Simulation summary

Within r2SCAN meta-GGA, Ba2Nb5O9 [P4/mmm] is found to have a ΔH_f of -2.8 eV/atom. A (31-1)-oriented surface of Ga4 Mn3 [C2/m] was studied in r2SCAN meta-GGA, where its vacuum work function equals 4.3 eV. Within r2SCAN meta-GGA, V_{Al}^× in Al10 Ca3 Te20 Zn3 [P1] (in the aluminum-rich limit) is found to have a defect formation energy of -0.4 eV. Within r²SCAN+rVV10, C4 K4 Ni1 Pt1 [P-3m1] is found to have a ΔH_f of 0.0 eV/atom. A (210)-oriented surface of C15 ScNi2 (NM calculation) was studied in r2SCAN meta-GGA, where its surface formation energy equals 2.1 J/m2. Mg8Cd3InTe12 [P1] was studied in HSEsol, where its atomic volume equals 34 Å³ per atom. Within HSE06 hybrid DFT, cadmium pyroniobate (Cd2Nb2O7) [I-42d] is found to have a calculated band-gap energy of 3.6 eV. Al1 Br3 La3 [I4_132] was studied in r²SCAN+rVV10, where its atomic volume equals 33 Å³ per atom. Cs1 Mg1 S1 Sc1 Se2 [Cmcm] was studied in G₀W₀@r²SCAN, where its calculated G0W0 band gap equals 3.70 eV. Within r2SCAN meta-GGA, B4 Fe4 Li1 [P4_2/n] is found to have a magnetization M of 0.0 μB/atom. Ni4 Ta3 W2 [R-3m] was studied in r²SCAN, from the Fermi surface, where its direction-averaged plasma frequency equals 2.17 eV. Within r2SCAN meta-GGA, Sr4GeSi [P4/mmm] is found to have a magnetization M of 0.0 μB/atom. A (110)-oriented surface of Nb1 O5 Ta1 [Cm] was studied in r²SCAN+rVV10, where its surface formation energy equals 0.9 J/m2. Within r2SCAN meta-GGA, Ni1 Rh2 Zn1 [Fm-3m] is found to have a magnetization M of 0.6 μB/atom. Ca1 Cu1 F1 S1 [P4/nmm] was studied in r2SCAN meta-GGA, where its ΔH_f equals -2.3 eV/atom. Ir3 P2 Si1 Zr3 [P-62m] was studied in DFT (PBEsol), where its bulk modulus K equals 234 GPa. A (0001)-oriented surface of Bi6 La2 Ni1 S2 Sr1 Y5 [P6_3mc] was studied in r2SCAN meta-GGA (remark: on the first side of (0001), next to La and Sr), where its r2SCAN energy of H2 fragments coadsorbed on neighboring sites equals -1.53 eV. Within r2SCAN meta-GGA, C1 N3 Ti5 [R3m] is found to have an average surface energy of the equilibrium crystal shape of 1.76 J/m2, a surface area fraction of the dominant form on the equilibrium crystal shape of 97 %, a flatness of the Wulff polyhedron of 1, a crystal elongation from the Wulff construction of 1, a sphericity of the equilibrium crystal shape of 0.82 and an energy of formation for a particle 5 nanometres in size of -1.416 eV/atom. A (112)-oriented surface of Se2 Tl1 [I4/mcm] (slab: large) was studied in r2SCAN meta-GGA, where its *COOH adsorption energy ΔE from r2SCAN equals -0.36 eV and its r2SCAN adsorption energy difference (COOH minus HCOO) equals 0.08 eV. As4 Ba2 Si1 [I-42d] was studied in r²SCAN+rVV10, where its ΔH_f equals -0.9 eV/atom. Within r²SCAN+rVV10, Zr2N2Te [C2/c] is found to have a theoretical density of 5.98 g/cc, a formation energy ΔE_cp relative to the most competing phases of 24 meV per atom and a cohesion energy of 6.49 eV/atom. Within HSE06 hybrid DFT, Hf2 O5 Sr1 [Amm2] is found to have a calculated minimum direct band gap of 5.65 eV. Within r2SCAN meta-GGA, Cu3 Mg5 N6 Ta1 [C2] is found to have a theoretical density of 4.07 g/cc, a formation energy ΔE_cp relative to the most competing phases of 229 meV per atom and a cohesion energy of 4.40 eV/atom. Cr2 O6 Rh1 [P4_2/mnm] was studied in r2SCAN meta-GGA, where its bulk modulus K equals 253 GPa. Ga2 K1 Na1 O12 Ti4 [C2/c] was studied in G₀W₀@r²SCAN, where its calculated G0W0 band gap equals 5.40 eV. A (011)-oriented surface of iron(III) tantalate (FeTaO4) [P2/c] was studied in r2SCAN meta-GGA, where its surface formation energy equals 1.1 J/m2. B1 C1 Hf1 Ti1 [Cmcm] was studied in r2SCAN meta-GGA, where its theoretical density equals 8.88 g/cc, its formation energy ΔE_cp relative to the most competing phases equals 23 meV per atom, its cohesion energy equals 7.19 eV/atom and its density of states at the Fermi level equals 0.32 per eV per atom. samarium aluminate (SmAlO3) [Pnma] was studied in HSE06 hybrid DFT (remark: 4f levels left out), where its calculated band-gap energy equals 6.4 eV. Mg2 N2 Ti3 [P6_3/mmc] was studied in r2SCAN meta-GGA, where its shear modulus equals 73 GPa and its Young's modulus equals 180 GPa. Er1 S3 Tl1 Zn1 [Cmcm] was studied in r2SCAN meta-GGA (remark: 4f moments left out), where its magnetization M equals 0.0 μB/atom. Within HSE06 hybrid DFT, Al1 Na1 O4 Th1 [Pnma] is found to have a calculated minimum direct band gap of 5.44 eV, a bandgap calculated with spin–orbit coupling (SOC) of 5.17 eV, a theoretical density of 5.66 g/cc and a formation energy ΔE_cp relative to the most competing phases of 113 meV per atom. Within TASK, Ca1 La1 Mg1 O6 Ta1 [Pc] is found to have an excess of the minimum direct energy gap over E_g (DFT, TASK functional) of 0.02 eV.